First-principles data

DFT-PBEsol gives MoGeSi (space group I4mm, tetragonal) a lattice parameter a of 3.246 Å, a cell length c of 8.010 Å, a crystallographic density Dx of 7.737 g cm⁻³, a nearest-neighbor distance averaged over all atoms of 2.618 Å and a closest atom–atom distance of 2.616 Å.

PBE+D3(BJ) predicts that Co substituting for Ga in InGaSe2 (space group R3m) (1 in 7) has a lattice parameter a of 3.903 Å, a cell length c of 24.00 Å, a mean distance between the dopant and its 4 nearest neighbours of 2.409 Å and a change in average atomic volume of -1.190 %.

DFT-PBE gives a Ni_Li center in LiBC5 (space group Amm2, orthorhombic) (16.7% Ni-doped) a lattice parameter a of 3.794 Å, a b of 7.634 Å, a cell length c of 4.434 Å, a mean distance between the dopant and its 12 nearest neighbours of 2.393 Å and a change in average atomic volume of -1.556 %.

DFT-PBEsol gives LiAuCuIn (space group F-43m) a lattice parameter a of 6.238 Å, a crystallographic density Dx of 10.46 g cm⁻³, a nearest-neighbor distance averaged over all atoms of 2.701 Å and a closest atom–atom distance of 2.701 Å.

DFT-r2SCAN gives Ga7As3Sb4 (space group Cm, monoclinic) a lattice parameter a of 18.23 Å, a b of 4.204 Å, a cell length c of 10.28 Å and a conventional unit cell angle β of 111.8 deg.

DFT-PBE predicts that an As_Si center (site 1 of 4) in ordered Hf0.5Zr0.25Ti0.25Si (space group Pm, monoclinic) (1 of 16 replaced) has a lattice parameter a of 5.224 Å, a b of 3.768 Å, a cell length c of 6.853 Å, a mean distance between the dopant and its 9 nearest neighbours of 2.715 Å and a change in average atomic volume of 0.403 %.

DFT-PBEsol gives a Sb_Sn center (next to 3 Si and 1 Sn) in ordered Si0.5Sn0.5 (space group P3m1, trigonal) (1 of 12 replaced) a lattice parameter a of 4.229 Å, a cell length c of 10.41 Å, a mean distance between the dopant and its 4 nearest neighbours of 2.691 Å and a change in average atomic volume of 0.425 %.

DFT-r2SCAN gives a Sn_Si center in Hf2CSi (space group Imm2, orthorhombic) (12.5% Sn-doped) a lattice parameter a of 3.123 Å, a b of 7.610 Å, a cell length c of 5.002 Å, a mean distance between the dopant and its 2 nearest neighbours of 2.390 Å and a change in average atomic volume of 2.310 %.